Computed values

## hydroxylated (101) face of α-cristobalite SiO2 with 4.9 OH nm⁻² present as single silanols, band of the bend of OH bonded to Si (mixed with the Si-O stretch of OH bonded to Si; 2 modes per cell) at the reacting site before the step O-HfCl3* + NH3 → O-HfCl2(NH2)* + HCl (earlier: HfCl4 binds at O-H and loses Cl as HCl), supercell cross-section 1.6 nm²
r²SCAN+rVV10 results
remark: such values missed their lab check in r2SCAN+rVV10
harmonic vibrational frequency of the band's lowest mode: 877 1/cm
harmonic wavenumber of the highest mode in the band: 911 1/cm
harmonic frequency (E ⊥ surface): 897 1/cm
infrared absorption wavenumber (harmonic approx., in-plane field): 910 1/cm

## Ge(100)-(2×1), with one H on each dimer atom, band of the Ge-H stretch of GeH bonded to three Ge (2 modes per cell) at the reacting site before the step Ge-H* + HfCl4 → Ge-HfCl3* + HCl, 1.3 nm² cell
r²SCAN+rVV10 results
harmonic vibrational frequency of the band's lowest mode: 2053 1/cm
harmonic wavenumber of the highest mode in the band: 2060 1/cm
harmonic frequency (E ⊥ surface): 2060 1/cm
infrared absorption wavenumber (harmonic approx., in-plane field): 2053 1/cm

## GaN(0001) with NH3 on one quarter of the topmost Ga atoms and NH2 on all the others, band of the torsion of NH2 bonded to Ga (mixed with the Ga-N stretch of NH2 bonded to Ga; the 2nd highest in wavenumber of 4 such; 2 modes per cell), supercell cross-section 1.0 nm²
r²SCAN+rVV10 results
remark: the slab has an unscreened polarization field
harmonic vibrational frequency of the band's lowest mode: 525 1/cm
harmonic wavenumber of the highest mode in the band: 529 1/cm

## H–Si(111) (one Si–H bond per surface Si), band of the Si-H stretch of SiH bonded to three Si (9 modes per cell), supercell cross-section 1.2 nm²
r²SCAN+rVV10 results
harmonic vibrational frequency of the band's lowest mode: 2141 1/cm
harmonic wavenumber of the highest mode in the band: 2152 1/cm

## pristine β-Si3N4(0001), band of the rock of CH3 bonded to C (mixed with the rock of CH3 bonded to N; rock of CH2 bonded to C and N; the highest in wavenumber of 4 such; 2 modes per cell) at the reacting site after the step Hf(NEtMe)4 → Hf(NEtMe)3* + NEtMe*, supercell cross-section 1.5 nm²
r²SCAN+rVV10 results
remark: such values missed their lab check in r2SCAN+rVV10; the product may have lower forms
harmonic vibrational frequency of the band's lowest mode: 1214 1/cm
harmonic wavenumber of the highest mode in the band: 1226 1/cm

## diamond(111), with one H on each top C atom, band of the bend of CH bonded to three C (mixed with the motion of the slab's own bonds; 32 modes per cell), 0.9 nm² cell
r²SCAN+rVV10 results
harmonic vibrational frequency of the band's lowest mode: 1233 1/cm
harmonic wavenumber of the highest mode in the band: 1315 1/cm

## hydroxylated bixbyite In2O3(111), with 3.4 bridging OH per nm², band of the umbrella of CH3 bonded to Si (3 modes per cell) at the reacting site after the step O-H* + SiMe3(NMe2) → O-SiMe3* + HNMe2, 1.8 nm² cell
r²SCAN+rVV10 results
remark: such values missed their lab check in r2SCAN+rVV10; noisy force constants; the product may have lower forms
harmonic vibrational frequency of the band's lowest mode: 1244 1/cm
harmonic wavenumber of the highest mode in the band: 1269 1/cm
harmonic frequency (E ⊥ surface): 1259 1/cm
infrared absorption wavenumber (harmonic approx., in-plane field): 1249 1/cm

## clean Cu(111) surface, band of the bend of CH bonded to two C (the 5th highest in wavenumber of 8 such; 2 modes per cell) at the reacting site after the step aniline → NHPh* + H* (aniline dissociates at a bond to H), supercell cross-section 0.9 nm²
r²SCAN+rVV10 results
remark: such values missed their lab check in r2SCAN+rVV10; the product may have lower forms
harmonic vibrational frequency of the band's lowest mode: 947 1/cm
harmonic wavenumber of the highest mode in the band: 977 1/cm

## hydroxylated MgO(111), with 13.1 bridging OH per nm², band of the Mg-O stretch of OH bonded to three Mg (2 modes per cell) at the reacting site after the step O-H* + MoO2Cl2 → O-MoO2Cl* + HCl, supercell cross-section 0.9 nm²
r²SCAN+rVV10 results
remark: such values missed their lab check in r2SCAN+rVV10; the product may have lower forms; less sure, as it couples to atoms that were held
harmonic vibrational frequency of the band's lowest mode: 478 1/cm
harmonic wavenumber of the highest mode in the band: 482 1/cm

## (0001) face of 4H-SiC with each surface silicon capped by a single OH group, band of the antisymmetric C-H stretch of CH3 bonded to Si (6 modes per cell) at the reacting site after the step O-H* + SiMe3(NMe2) → O-SiMe3* + HNMe2, supercell cross-section 1.0 nm²
r²SCAN+rVV10 results
remark: an idealized termination; the product may have lower forms
harmonic vibrational frequency of the band's lowest mode: 3085 1/cm
harmonic wavenumber of the highest mode in the band: 3144 1/cm
harmonic frequency (E ⊥ surface): 3095 1/cm
infrared absorption wavenumber (harmonic approx., in-plane field): 3105 1/cm

## fluorinated anatase TiO2(001), with 4.7 terminal F per nm², band of the Ti-F stretch of F bonded to Ti (6 modes per cell), supercell cross-section 1.3 nm²
r²SCAN+rVV10 results
remark: such values missed their lab check in r2SCAN+rVV10; the real surface's full reconstruction is left out
harmonic vibrational frequency of the band's lowest mode: 750 1/cm
harmonic wavenumber of the highest mode in the band: 813 1/cm

## hydroxylated alpha-Al2O3 (0001) carrying 15.3 × 10¹⁴ bridging OH/cm², band of the antisymmetric Si-Cl stretch of Cl bonded to Si (mixed with the skeletal bend at Si bonded to three Cl and O; 2 modes per cell) at the reacting site after the step O-H* + SiCl4 → O-SiCl3* + HCl, supercell cross-section 1.4 nm²
r²SCAN+rVV10 results
remark: such values missed their lab check in r2SCAN+rVV10; the product may have lower forms; less sure, as it couples to atoms that were held
harmonic vibrational frequency of the band's lowest mode: 527 1/cm
harmonic wavenumber of the highest mode in the band: 537 1/cm

## bare Ru(0001), band of the rock of CH3 bonded to N (mixed with the antisymmetric N-C stretch of CH3 bonded to N; the 2nd highest in wavenumber of 4 such; 13 modes per cell) at the reacting site after the step Hf(NMe2)4 → Hf(NMe2)3* + NMe2*, 1.0 nm² cell
r²SCAN+rVV10 results
remark: such values missed their lab check in r2SCAN+rVV10; the product may have lower forms
harmonic vibrational frequency of the band's lowest mode: 1046 1/cm
harmonic wavenumber of the highest mode in the band: 1145 1/cm

## clean Mo(110) surface, band of the in-plane vibration of H bonded to three Mo (mixed with the up-and-down vibration of H bonded to three Mo; 4 modes per cell) at the reacting site after the step H2 → H* + H* (H2 dissociates at a bond to H), supercell cross-section 1.1 nm²
r²SCAN+rVV10 results
remark: such values missed their lab check in r2SCAN+rVV10; the product may have lower forms
harmonic vibrational frequency of the band's lowest mode: 793 1/cm
harmonic wavenumber of the highest mode in the band: 815 1/cm

## hydroxylated (-111)-oriented monoclinic HfO2 surface with 2.3 × 10¹⁴ terminal and 2.3 × 10¹⁴ bridging OH per cm², band of the antisymmetric Mo-O stretch of O bonded to Hf and Mo (mixed with the bend of OH bonded to two Hf; 3 modes per cell) at the reacting site after the step O-H* + MoO2Cl2 → O-MoO2Cl* + HCl, supercell cross-section 1.3 nm²
r²SCAN+rVV10 results
remark: such values missed their lab check in r2SCAN+rVV10; the product may have lower forms
harmonic vibrational frequency of the band's lowest mode: 804 1/cm
harmonic wavenumber of the highest mode in the band: 833 1/cm
harmonic frequency (E ⊥ surface): 824 1/cm

## NH2/H-terminated AlN(10-10) (one NH2 on each surface Al, one H on each surface N), band of the Al-N stretch of NH2 bonded to Al (mixed with the motion of the slab's own bonds; 2 modes per cell) at the reacting site before the step N-H* + HfCl4 → N-HfCl3* + HCl, supercell cross-section 0.9 nm²
r²SCAN+rVV10 results
harmonic vibrational frequency of the band's lowest mode: 710 1/cm
harmonic wavenumber of the highest mode in the band: 716 1/cm

## clean Co(0001) surface, band of the antisymmetric C-H stretch of CH3 bonded to C (2 modes per cell) at the reacting site after the step EtSH → SEt* + H* (EtSH dissociates at a bond to H), supercell cross-section 0.8 nm²
r²SCAN+rVV10 results
remark: such values missed their lab check in r2SCAN+rVV10; the product may have lower forms
harmonic vibrational frequency of the band's lowest mode: 3071 1/cm
harmonic wavenumber of the highest mode in the band: 3091 1/cm

## H/Si0.5Ge0.5(100)-(2×1) with two H per dimer (one on each atom), band of the bend of SiH bonded to two Ge and Si (2 modes per cell) at the reacting site before the step Si-H* + MoO2Cl2 → Si-MoO2Cl* + HCl, supercell cross-section 1.2 nm²
r²SCAN+rVV10 results
remark: one random arrangement of the alloy
harmonic vibrational frequency of the band's lowest mode: 602 1/cm
harmonic wavenumber of the highest mode in the band: 619 1/cm